r2SCAN meta-GGA predicts that orthorhombic Ba2Mn2AsP3 (space group #44) has a magnetic moment of 0.00 μB/atom. HSE06 hybrid DFT gives orthorhombic Cs2Pt3O4 (space group #69) a magnetic moment of 0.00 μB/atom.